First-principles data

Zn4CoO5 (P3m1, no. 156) by HSE → magnitude of the largest Co magnetic moment within atomic spheres 2.48 μB
SrMoF6 (P312) by HSE → magnitude of the largest Mo magnetic moment within atomic spheres 1.12 μB
Fr2Pt3O8 (C2/m, no. 12) by HSE → magnitude of the largest Pt magnetic moment within atomic spheres 0.25 μB, magnitude of the largest O magnetic moment within atomic spheres 0.22 μB
LiTl2CrCl6 (P-3m1, no. 164) by HSE → magnitude of the largest Cr magnetic moment within atomic spheres 2.75 μB